DFT results

* Hf4GaPb [I422]: TM volume 21 Å³ per atom